First-principles data

* TaSiC2 [No. 186]: PBE (remark: doubtful: it includes the strain energy of another functional's geometry) formation energy 0.1 eV per atom
* Rb4HCl3 [No. 123], (110) facet, 9.7 Å film: HSE06@PBE ionization potential 4.6 eV
* diamond (carbon), (110) facet, 11.4 Å film, hydrogen-capped: HSE06 theoretical smallest direct gap 2.750 eV [lab value: bulk C (diamond, Fd-3m): smallest direct gap 7.3 eV]
* Ti2NbN3 [No. 139], (001) facet, 6.4 Å film: PBEsol mean distance to the nearest neighbour 2.075 Å, distance between the film's outermost nuclei 4.471 Å, shortest distance between two atoms 2.004 Å
* NaPtInPb [No. 216], (110) facet, 4.9 Å film: LDA (remark: doubtful: it includes the strain energy of another functional's geometry) surface energy 0.4 J/m²
* gold, (111)-oriented film, about 12 Å thick, with Ag for the outermost Au: LDA density of states within about 0.2 eV of the Fermi level 0.292 states/eV per atom
* FeCoNi [No. 12], (100) facet, 6.0 Å film: MEAM (force field) surface energy 1.8 J/m²
* HfZr2Ti3H6 [No. 6]: PBEsol (remark: doubtful: it includes the strain energy of another functional's geometry) energy of mixing from ZrTiH2 and HfTiH2 in the Pm structure 1.335 meV/atom
* Zr2Ag [No. 139]: PBEsol density of states within about 0.2 eV of the Fermi level 0.621 states/eV per atom, mean Fermi velocity 4.180 10⁵ m/s
* PbCdSSe [No. 160], (11-20) facet, 8.0 Å film: PBEsol electron affinity 3.4 eV
* InN, (11-20) film, about 7 Å thick, with Ga for the outermost In: PBEsol ionization potential 5.7 eV
* α-molybdic oxide, ultrathin sheet, 2 layers: LDA electron affinity 7.5 eV [lab value: MoO3 (Pnma): electron affinity 6.4 eV]